Fm-3m HfO2(111) on F-43m GaN(110) by r²SCAN+rVV10 -> work of separation 2.12 J/m², shortest distance across 1.87 Å, interface dipole -0.01 eV